{"formula": "MgGeZn2O4", "sg": "Pmm2", "xc": "r²SCAN+rVV10", "remark": "without LO-TO splitting", "highest phonon wavenumber at q = 0 (without LO–TO splitting) [cm-1]": 640}
{"formula": "Pb3ZnSe4", "sg": "I-42m", "xc": "PBEsol", "remark": "without LO-TO splitting", "highest phonon wavenumber at q = 0 (without LO–TO splitting) [cm-1]": 171}
{"formula": "Li3NbS3Te", "sg": "R3m", "case": "+2% (0001) biaxial strain", "xc": "r²SCAN", "remark": "without LO-TO splitting", "highest phonon wavenumber at q = 0 (without LO–TO splitting) [cm-1]": 474}
{"formula": "Sc3AgZn3Si2", "sg": "P-62m", "xc": "PET-MAD-S 1.6 (machine-learned potential)", "remark": "without LO-TO splitting", "highest phonon wavenumber at q = 0 (without LO–TO splitting) [cm-1]": 313}
{"formula": "LiSr2CuO4", "sg": "P4/mmm", "case": "at the lattice parameters of LiSr2AgO4", "xc": "HSE06", "remark": "without LO-TO splitting", "highest phonon wavenumber at q = 0 (without LO–TO splitting) [cm-1]": 563}
{"formula": "RbLiZnS2", "sg": "C2/c", "case": "+1.5% (100) biaxial strain", "xc": "PBEsol", "remark": "without LO-TO splitting", "highest phonon wavenumber at q = 0 (without LO–TO splitting) [cm-1]": 369}
{"formula": "Al3P2As", "sg": "C222", "case": "at a pressure of 4.5 GPa", "xc": "r²SCAN", "remark": "without LO-TO splitting", "highest phonon wavenumber at q = 0 (without LO–TO splitting) [cm-1]": 469}
{"formula": "Y2SeH4", "sg": "R-3m", "case": "at the lattice parameters of Y2SH4", "xc": "PBEsol", "remark": "without LO-TO splitting", "highest phonon wavenumber at q = 0 (without LO–TO splitting) [cm-1]": 1274}